DFT results

Crystal	System	Functional	Remark	Result
β-Si3N4(0001) with 6.0 NH2 and 6.0 NH per nm²	etch step (*N)2(*NH)SiF + H2O(g) → (*N)2SiF(OH)···*NH2 (H2O adding across the Si-N back bond (to *NH); biaxially strained by +2%), 1.56 nm² cell	r²SCAN+rVV10	-	E_HOMO − E_vac of the slab before reaction -4.48 eV; pre-reaction lowest unoccupied energy level of the slab with respect to vacuum -0.55 eV; transition-state shift in the cell's outward dipole moment, referenced to the surface before the step -0.06 e Å
α-quartz SiO2(0001) with 9.7 geminal silanols per nm²	etch step (*O)2Si(OH)2 + H2O(g) + NH3(g) → (*O)Si(OH)3 + *OH + NH3(g) (H2O breaking the Si-O back bond, with NH3 as the proton's relay), 1.44 nm² cell	r²SCAN+rVV10	-	E_HOMO − E_vac of the slab before reaction -8.38 eV; pre-reaction lowest unoccupied energy level of the slab with respect to vacuum -1.92 eV; E_HOMO of the reacted slab (E_vac = 0, any gas product removed) -8.11 eV; slab LUMO energy vs. vacuum after reaction, with any gas-phase product removed -1.75 eV
originally adsorbate-free Si(100) with buckled dimer rows in p(2×2) order, with 8.5 Cl nm⁻² added by adsorption	1.18 nm² slab cell	HSE06//r²SCAN+rVV10	a rebuilt layer, which a real surface needn't reach; r2SCAN+rVV10 missed its lab check on level shifts	slab VBM vs. vacuum -6.55 eV; conduction band edge position of the slab vs. vacuum -5.06 eV